{"compound": "Al2CO", "space_group": "R-3m", "method": "PBE0", "calculated band gap [eV]": 2.48}